Calculated properties

| Compound | Space group | System | Theory | Remark | Result |
|---|---|---|---|---|---|
| monoclinic HfO<sub>2</sub> | - | lanthanum substitutional on hafnium, N↑ − N↓ equivalent to 2 μB at q = +1 and 1 μB at q = 0 | HISS | the same atoms are lower as another defect; the host itself traps this carrier about as well; this method missed its lab check | E(+/0) - E<sub>VBM</sub> 0.75 eV; E<sub>CBM</sub> - E(+/0) 5.83 eV |
| α-quartz SiO<sub>2</sub> | #154 | fluorine–hydrogen defect pair (F<sub>O</sub>–H<sub>i</sub>), energetically preferred configuration in each charge state | DD-r2SCAN | the pair may not be bound; not checked against measurements | E(2+/0) - E<sub>VBM</sub> 4.66 eV; shift per unit pressure of the (+2/0) defect level measured from the valence band edge, E<sub>T</sub> − E<sub>V</sub> 110 meV/GPa; d[E<sub>C</sub> − ε(+2/0)]/dP 19 meV/GPa |
| O-site N dopant in amorphous InGaZnO (In/Ga/Zn = 2/3/1) | - | local environment of the original O: Ga–O 1.88 and 2.02 Å, Zn–O 2.12 Å, In–O 2.22 Å | HSE06 | a learned potential made the glass; not checked against measurements, and a related check on crystals missed; one site in one model | E(+/-) - E<sub>VBM</sub> 1.40 eV |
| wurtzite AlN | P63mc | Mo on Al's site | r2SCAN with HSE06 band edges | less sure for a partly filled d or f shell; an unsure finite-size correction; the host's gap may be too narrow | E(3+/2+) - E<sub>VBM</sub> 1.24 eV; E<sub>CBM</sub> - E(3+/2+) 4.36 eV |